Simulation summary

According to DFT-HSE06, trigonal ordered MnSe₀.₁₂₅Te₀.₈₇₅ in P3m1, No. 156 (remark: not the ground state) has a total magnetic moment per atom of 2.50 μ_B/atom. According to r2SCAN+rVV10, tetragonal Na₂CdSnTe₄ in I4̄, No. 82 has a m_e* of 0.27 m_0. According to DFT-HSE06, rhombohedral Ga₃Al₂P₂Sb₃ in R3m, No. 160 (remark: doubtful: it includes the strain energy of another functional's geometry) has a formation energy of -0.32 eV/atom. According to DFT-PBEsol, rhombohedral ZnGaAsS in R3m, No. 160 (biaxial ε_∥ = +2.25%, (0001) plane) has an E_strain of 9.054 meV per atom and a mean biaxial stress (tension positive) of 3.301 GPa. At the DFT-PBEsol level, TaNbMo2C3 in R3m shows a formation energy of -0.29 eV/atom. At the M06 level, orthorhombic TlPS₃ in Immm, No. 71 shows a computed lowest direct bandgap of 3.476 eV. At the DFT-HSE06 level, tetragonal LaIr₂B₂N in I4/mmm, No. 139 (+1.6% [001] uniaxial strain) shows a lowest zone-center optical phonon frequency (negative if imaginary) of 102.5 cm⁻¹. According to DFT-PBEsol, trigonal BaBiSbO₆ in P312, No. 149 (remark: doubtful) has a hole effective mass (harmonic mean over directions) of 4.409 m_0. At the DFT-PBEsol level, LaBi2O4Br in P4/mmm (-1.6% uniaxial strain along [100]) shows an E_strain of 1.690 meV per atom and an axial stress under uniaxial loading (tensile positive) of -1.861 GPa. At the PET-OMAD-S (machine-learned potential) level, orthorhombic ordered Mg₀.₅Hg₀.₅S in Pmmn, No. 59 shows a volume of 19.0 Å³ per atom. At the Stillinger-Weber (force field) level, orthorhombic Hg₃ZnS₂Te₂ in Pmm2, No. 25 (biaxial ε_∥ = +2.4%, (001) plane) shows a volume of 28.1 Å³ per atom. According to HSEsol, orthorhombic TiS₃ in Cmcm, No. 63 (biaxial ε_∥ = -1.5%, (010) plane) has a computed lowest direct bandgap of 0.881 eV. In experiments on unstrained TiS3 (P21/m), the band gap is 1.3 eV. At the DFT-PBEsol level, monoclinic Mo₂WRu₃Ni₆ in C2/m, No. 12 (biaxial ε_∥ = -1.2%, (001) plane) shows a volume of 12.1 Å³ per atom. According to DFT-PBEsol, tetragonal RbKTe in P4/nmm, No. 129 (remark: doubtful: two programs disagree under PBEsol; without LO-TO splitting) has a highest-frequency Γ mode without LO–TO splitting of 139 cm⁻¹. At the PET-OMat-S (machine-learned potential) level, orthorhombic Rh₂B in Pnnm, No. 58 shows a bulk modulus K of 224 GPa. At the DFT-HSE06 level, tetragonal NbTiZnIn in P4mm, No. 99 shows a volume of 17.3 Å³ per atom. At the PET-OMAD-S (machine-learned potential) level, BaAg2PtSi in I4mm shows a Hill-averaged shear modulus G_H of 29.32 GPa, a Young's modulus E in the Hill approximation of 78.43 GPa, an elastic stiffness coefficient c11 of 112.3 GPa, an elastic stiffness coefficient c12 of 48.75 GPa, an elastic stiffness coefficient c13 of 72.26 GPa and an elastic stiffness coefficient c33 of 122.2 GPa. According to MACE-MPA-0 (machine-learned potential), cubic KSrMg₄ in F4̄3m, No. 216 has a Hill-averaged shear modulus G_H of 12.16 GPa, a Young's modulus E in the Hill approximation of 30.51 GPa, an elastic stiffness coefficient c11 of 36.20 GPa, an elastic stiffness coefficient c12 of 13.04 GPa, an elastic stiffness coefficient c44 of 12.56 GPa and a Poisson's ratio (Hill) of 0.255. At the r2SCAN+SOC level, orthorhombic KAlSeTe in I2₁2₁2₁, No. 24 shows a computed band-gap energy of 2.96 eV. According to DFT-HSE06, tetragonal HfTi₂AlB in P4/mmm, No. 123 has a volume of 16.4 Å³ per atom. At the r2SCAN+rVV10+SOC level, rhombohedral Na₂LiRhCl₆ in R3, No. 146 (-0.8% [0001] uniaxial strain) shows an E_strain of 0.095 meV per atom and an axial stress under uniaxial loading (tensile positive) of -0.170 GPa. According to DFT-r2SCAN, rhombohedral TlKCl₂ in R3̄m, No. 166 (remark: without LO-TO splitting) has a highest-frequency Γ mode without LO–TO splitting of 153 cm⁻¹. According to DFT-r2SCAN, monoclinic KLiTl₂O₂ in Cm, No. 8 has a lowest zone-center optical phonon frequency (negative if imaginary) of 52.39 cm⁻¹, an orientationally averaged electronic relative permittivity ε_r,∞ of 4.542 and a long-wavelength index of refraction (isotropic average) of 2.131. At the r2SCANh+SOC level, rhombohedral Ag₈SF₆ in R3̄, No. 148 (biaxial ε_∥ = +0.5%, (101̄0) plane) shows a computed band-gap energy of 0.97 eV.